Calculated properties

crystal & symmetry & case & method & remark & ΔE_sub [eV] \\
\hline
chalcopyrite As2SiZn & I-42d & Te_As, site fraction 1/16 & r²SCAN & - & 1.52 \\
Ba5Ga5Sn & P-6m2 & Sr substituting for Ba (14-fold site), 1 in 15 & DFT-LDA & doubtful: it includes the strain energy of another functional's geometry & 0.08 \\
luzonite AsCu3S4 & - & Bi_As, site fraction 1/4 & rMS-RPBEl & doubtful: it includes the strain energy of another functional's geometry & 0.32 \\
cubic Al2CTa3 & P4132 & Be_Al, site fraction 1/8 & DFT-LDA & doubtful: it includes the strain energy of another functional's geometry & 0.53 \\
BaPtBi & P-6m2 & K substituting for Ba, 1 in 8 & r²SCAN & - & 1.90 \\
monoclinic Al2F2K2O3 & C2/m & S_O (4-fold site), site fraction 1/12 & r2SCAN+D4 & doubtful: it includes the strain energy of another functional's geometry & 3.28 \\
Ga3Al4N7 & C2/m & Pb substituting for Al (site 2 of 2), 1 in 16 & r2SCAN+rVV10 & - & 8.55 \\
monoclinic Co2Ge4La3 & C2/m & As_Ge (3-fold site), site fraction 1/12 & HSE & doubtful: it includes the strain energy of another functional's geometry & -0.83 \\
AgCu7 & Fmmm & Li substituting for Ag, 1 in 4 & PET-OMAD-S (machine-learned potential) & - & -0.42 \\
tetragonal Al2Co3Nb & P4/mmm & Ga_Al, site fraction 1/8 & GGA-PBEsol & - & 0.48 \\
rhombohedral In7Te10 & R32 & Cu_In (site 3 of 3), site fraction 1/14 & HSE & - & 0.88 \\
trigonal AuCu2InSn4 & P-3m1 & Pd_Cu, site fraction 1/8 & HSE & - & -1.38 \\